1. the reaction SiH2Cl2* → SiH2Cl* + Cl* on Si-terminated C54-TiSi2(111) precovered with 8.8 Br per nm², 1.36 nm² cell: rev-vdW-DF2 (remark: this method missed its lab check on clean surfaces' barriers; the layer has a lower arrangement that the search missed; the surface itself rearranges; counts from the reactant's rearranged layer; the top may be too high, as its layer is in a higher form than the reactant's; the search may have missed a lower arrangement of the layer; may include a further rebuilding of the surface; the layer is metastable; only an estimate, as no saddle converged; it binds differently on the clean surface; the clean surface's value is doubtful) energy of the transition state less that on the clean surface, both relative to the gas 2.88 eV